Computed values

TlKGe2Te3 in P2_13, No. 198 by r2SCAN+rVV10 => formation enthalpy -0.33 eV/atom
TaAs in P6_3/mmc, No. 194 by r2SCAN => formation enthalpy -0.53 eV/atom